First-principles data

crystal, system, functional, remark, "mean reaction energy, ΔE_rxn, per molecule [eV]", re-adsorption reaction energy of the least strongly bound molecule [eV]
amorphous Al2O3 with 7.2 OH per nm², "full inhibitor layer of hexanethiol (bound by HexSH + OH* → C6H13S* + H2O), 1.11 nm² cell, 4.5 molecules per nm²", HSE06-D3(BJ)//r2SCAN+rVV10, r2SCAN+rVV10 missed its lab check on layers' densities and losses; one patch of a glass that a learned potential made; the slab has a lower form, -0.26, -0.33
clean Cu(111), "full inhibitor layer of benzoic acid (bound by PhCOOH → C7H5O2* + ½ H2), 1.48 nm² surface unit cell, packing density 5.4 molecules/nm²", rev-vdW-DF2//r2SCAN+rVV10, r2SCAN+rVV10 missed its lab check on layers' densities and losses, -0.76, -0.20
bare TiN(100) surface, "full inhibitor layer of trimethylamine (bound by NMe3 → C3H8N* + ½ H2), 1.78 nm² surface unit cell, packing density 2.8 molecules/nm²", r2SCAN+rVV10, this method missed its lab check on layers' densities and losses; its electronic state is in doubt; this layer may not form, -0.46, -0.36
amorphous Si3N4 with 4.3 NH2 and 4.3 NH per nm², "full inhibitor layer of imidazole (bound by imidazole → C3H3N2* + H*, opening a bond of the surface), 1.16 nm² cell, 1.7 molecules per nm²", ωB97M-V//r2SCAN+rVV10, r2SCAN+rVV10 missed its lab check on layers' densities and losses; one more molecule would fit; one patch of a glass that a learned potential made; sensitive to the site; the slab has a lower form; this layer may not form, -1.35, -1.28
amorphous HfO₂ with 6.7×10¹⁴ OH/cm², "full inhibitor layer of methanethiol (bound by MeSH + OH* → CH3S* + H2O), 1.19 nm² surface unit cell, packing density 3.3 molecules/nm²", optB88-vdW//r2SCAN+rVV10, r2SCAN+rVV10 missed its lab check on layers' densities and losses; one patch of a glass that a learned potential made, 0.07, 0.26
clean Mo(110), "full inhibitor layer of (diethylamino)trimethylsilane (bound by SiMe3(NEt2) → C4H10N* + SiC3H9*), 1.54 nm² surface unit cell, packing density 1.3 molecules/nm²", RPBE//r2SCAN+rVV10, r2SCAN+rVV10 missed its lab check on layers' densities and losses, -0.13, 0.12
amorphous SiO₂ with 4.1×10¹⁴ OH/cm², "full inhibitor layer of 2,2,6,6-tetramethyl-3,5-heptanedione (enol) (bound by Hthd + OH* → C11H19O2* + H2O), 1.45 nm² surface unit cell, packing density 1.4 molecules/nm²", r2SCAN+rVV10, this method missed its lab check on layers' densities and losses; one patch of a glass that a learned potential made; the full layer is unfavourable at 200 °C and 100 Pa; the slab has a lower form, -0.03, 0.17
clean W(110), "full inhibitor layer of (dimethylamino)dimethyl(octyl)silane (bound by SiMe2(nOct)(NMe2) → SiC11H26N* + CH3*), 1.48 nm² surface unit cell, packing density 1.3 molecules/nm²", optB88-vdW//r2SCAN+rVV10, r2SCAN+rVV10 missed its lab check on layers' densities and losses; this form may be reached only by further steps, -2.83, -2.57